DFT results

Task: estimate the r²SCAN-L result for GeSe2 [R-3m].
Answer: near-Fermi-level density of states (DOS, window half-width ≈ 0.2 eV) 0.307 states/eV per atom and average electron speed at the Fermi level 2.921 10⁵ m/s

Q: What does PBEsol+D3(BJ) give for A7 P [R-3m] (-0.5% uniaxial strain along [1-100])?
A: The near-Fermi-level density of states (DOS, window half-width ≈ 0.2 eV) is 0.192 states/eV per atom and the average electron speed at the Fermi level is 6.375 10⁵ m/s.

Task: estimate the PBEsol result for Al4PtSc2Ge2 [I4/mmm].
Answer: near-Fermi-level density of states (DOS, window half-width ≈ 0.2 eV) 0.384 states/eV per atom

Q: What does optB88-vdW give for NbTi2N3 [Immm] (-1% (010) biaxial strain)?
A: The near-Fermi-level density of states (DOS, window half-width ≈ 0.2 eV) is 0.440 states/eV per atom, the strain energy E_s is 4.442 meV atom⁻¹ and the average of the two in-plane principal stresses (tension taken as positive) is -7.386 GPa.

Q: What does LDA give for Ni2Pd3Co4 [C2/m]?
A: The near-Fermi-level density of states (DOS, window half-width ≈ 0.2 eV) is 1.041 states/eV per atom, the spin polarization near the Fermi level is -68.95 % and the maximum local spin moment is 1.751 Bohr magnetons.

Q: What does HSE06 give for YPd5Se [P4/mmm] (on the lattice of YPd5Te)?
A: The near-Fermi-level density of states (DOS, window half-width ≈ 0.2 eV) is 0.366 states/eV per atom.

Task: estimate the PBEsol result for Cu3BeTe4 [P-43m].
Answer: near-Fermi-level density of states (DOS, window half-width ≈ 0.2 eV) 0.581 states/eV per atom

Task: estimate the vdW-DF-C09 result for Zn4NiPtScLa [Amm2].
Answer: near-Fermi-level density of states (DOS, window half-width ≈ 0.2 eV) 0.491 states/eV per atom